{"formula": "YCr4C4", "sg": "I4/m, No. 87", "xc": "r2SCAN", "ρ_calc [g cm⁻³]": 5.89, "E_hull (compound itself excluded from the hull) [meV per atom]": -40, "cohesive energy per atom [eV atom⁻¹]": 5.57, "N(EF) [per eV per atom]": 0.55}
{"formula": "Lu14RhHfW8O48", "sg": "P2, No. 3", "xc": "r2SCAN", "ρ_calc [g cm⁻³]": 9.70, "E_hull (compound itself excluded from the hull) [meV per atom]": 34, "cohesive energy per atom [eV atom⁻¹]": 6.93}
{"formula": "KHg2AlO4", "sg": "P2/c, No. 13", "xc": "r2SCAN", "ρ_calc [g cm⁻³]": 6.08, "E_hull (compound itself excluded from the hull) [meV per atom]": 83, "cohesive energy per atom [eV atom⁻¹]": 3.60}
{"formula": "Sc5GeTa18S36", "sg": "P312, No. 149", "xc": "r²SCAN+rVV10", "ρ_calc [g cm⁻³]": 6.99, "E_hull (compound itself excluded from the hull) [meV per atom]": 7, "cohesive energy per atom [eV atom⁻¹]": 6.25, "N(EF) [per eV per atom]": 0.07}